DFT results

| crystal | space group | method | result | experiment |
|---|---|---|---|---|
| Na₂CuBe₂O₄ (sodium copper beryllium oxide) | C2/m | r²SCAN | hole effective mass along the a axis 9.7 mₑ; m*h,b 10 mₑ | - |
| Li₂Al₂SeS₃ | C2 | r²SCAN | mh* (17° from a) 0.98 mₑ; m*h,b 4.4 mₑ; m* of holes at 17° from the normal to (001) 4.6 mₑ | - |
| Rb₂Hf₃OF₁₂ | R3̄m | r²SCAN | ab-plane hole mass 28 mₑ | - |
| γ-InSe | R3m | r²SCAN+rVV10 | ab-plane hole mass 1.6 mₑ; c-axis hole effective mass 0.11 mₑ | hole mass 0.73 m_e (γ, in the basal plane, photoluminescence), hole mass 0.17 m_e (γ, along c, photoluminescence) |
| KZnNpO₅ (potassium zinc neptunium oxide) | C2/c | r²SCAN | hole effective mass mh* at 8° from the (100) normal 1.2 mₑ; m*h,b 2.6 mₑ; hole mass 8° off the c-axis 4.4 mₑ | - |
| Ca5Si2As6 | Pbam | r²SCAN | c-axis hole effective mass 0.18 mₑ; m*h,b 2.1 mₑ; hole effective mass along the a axis 7.5 mₑ | - |
| Na₂Cr₂TiS₆ (sodium chromium titanium sulfide) | C2/m | r²SCAN | m*h,b 0.61 mₑ; hole effective mass along the a axis 0.96 mₑ; hole effective mass perpendicular to the ab plane 33 mₑ | - |
| CaYbI₄ (calcium ytterbium iodide) | C2/m | r²SCAN+rVV10 | m*h,b 27 mₑ | - |
| Ca₂VN₃ (calcium vanadium nitride) | C2/c | r²SCAN | mh* (44° from a) 0.85 mₑ; m* of holes at 44° from the normal to (001) 2.3 mₑ; m*h,b 2.6 mₑ | - |
| NASICON-type RbHf₂(PO₄)₃ | - | r²SCAN | ab-plane hole mass 2.4 mₑ; c-axis hole effective mass 6.9 mₑ | - |
| CuAlTeSe | I2₁2₁2₁ | r²SCAN | c-axis hole effective mass 0.75 mₑ; m*h,b 0.80 mₑ; hole effective mass along the a axis 0.86 mₑ | - |
| LiBaLaCl₆ (lithium barium lanthanum chloride) | P3̄1c | r²SCAN+rVV10 | ab-plane hole mass 21 mₑ; c-axis hole effective mass 5.3 mₑ | - |